Q: What does r2SCAN+rVV10 give for a Cl atom (bonded to 3 Au of the surface) of the adsorbed product of the step TiCl4 → TiCl3* + Cl* on clean Au(111) (surface coverage 0.86 nm⁻²) (remark: the real surface's full reconstruction is left out; the product may have lower forms)?
A: The shortest Cl–Au bond length to the surface is 2.62 angstrom, the longest Cl–Au bond length to the surface is 2.65 angstrom and the vertical distance above the highest heavy atom of the adsorbate-free surface is 1.9 angstrom.